Calculated properties

Crystal	Symmetry	Method	Mean distance from the Cu site to its 18 nearest neighbours [Å]
Li3CuB4C4	#10	DFT (PBE)	2.627